{"formula": "gaseous BFI2⁺", "case": "doublet, rearranged, cation of: fluorodiiodoborane", "xc": "ωB97X-D3(BJ)", "harmonic wavenumber (mode 1 of 6 in ascending order) [cm-1]": 124, "harmonic wavenumber (mode 2 of 6 in ascending order) [cm-1]": 229, "harmonic wavenumber (mode 3 of 6 in ascending order) [cm-1]": 376, "harmonic wavenumber (mode 4 of 6 in ascending order) [cm-1]": 398, "harmonic wavenumber (mode 5 of 6 in ascending order) [cm-1]": 615, "harmonic wavenumber (mode 6 of 6 in ascending order) [cm-1]": 1479}
{"formula": "Si(100)-(2×1), with one H on each dimer atom", "case": "gain peak (mostly the umbrella of CH3 bonded to Si) in the infrared difference spectrum (after less before, reacting groups only, field normal to the surface, 20 cm-1 line width) of the step Si-H* + SiMe3Cl → Si-SiMe3* + HCl, 1.2 nm² cell", "xc": "r²SCAN+rVV10", "remark": "the product may have lower forms", "harmonic wavenumber [cm-1]": 1258}
{"formula": "MgO", "case": "V_Mg-H_i complex, charge -1, C4v symmetry, local vibrational mode: the highest of 2, mainly a stretch of O-H", "xc": "HSE06 at r²SCAN's lattice", "harmonic wavenumber [cm-1]": 3552}
{"formula": "GaN(0001) with OH and H2O coadsorbed in a 3:1 ratio and occupying all top-layer Ga sites", "case": "band of the torsion of OH bonded to Ga (mixed with the Ga-O stretch of OH2 bonded to Ga; the 3rd highest in wavenumber of 4 such; 2 modes per cell), cell area 1.0 nm²", "xc": "GGA-PBEsol", "remark": "the slab has an unscreened polarization field", "harmonic wavenumber (intensity-weighted mean) [cm-1]": 486}
{"formula": "4H-SiC", "case": "C_Si-C_i complex, 4H polytype, charge +2, Cs symmetry, local vibrational mode: the 2nd highest of 5", "xc": "HSE06 at r²SCAN's lattice", "harmonic wavenumber [cm-1]": 1193}
{"formula": "hydroxylated monoclinic HfO2(-111), with 2.3 terminal OH and 2.3 bridging OH per nm²", "case": "band of the O-H stretch of weakly hydrogen-bonded OH bonded to Hf (one mode per cell) at the reacting site after the step Mo(CO)6 → Mo(CO)5* + CO, 1.3 nm² cell", "xc": "r²SCAN+rVV10", "remark": "such values missed their lab check in r2SCAN+rVV10; the product may have lower forms", "harmonic wavenumber [cm-1]": 3798, "harmonic wavenumber with D in place of H [cm-1]": 2764}
{"formula": "α-cristobalite SiO2(101) surface with 4.9 single silanol groups per nm²", "case": "band of the scissor of CH2 bonded to two C (mixed with the antisymmetric deformation of CH3 bonded to C; one mode per cell) at the reacting site after the step O-H* + Si(nPr)Cl3 → O-Si(nPr)Cl2* + HCl, cell area 1.6 nm²", "xc": "r²SCAN+rVV10", "remark": "such values missed their lab check in r2SCAN+rVV10; the product may have lower forms", "harmonic wavenumber [cm-1]": 1478}
{"formula": "Al2O3(0001) (α phase, bare surface)", "case": "band of the rock of CH3 bonded to N (mixed with the antisymmetric deformation of CH3 bonded to N; the highest in wavenumber of 3 such; one mode per cell) at the reacting site after the step SiMe3(NMe2) → SiMe3* + NMe2*, cell area 1.4 nm²", "xc": "rev-vdW-DF2", "remark": "such values missed their lab check in r2SCAN+rVV10; the product may have lower forms", "harmonic wavenumber [cm-1]": 1240}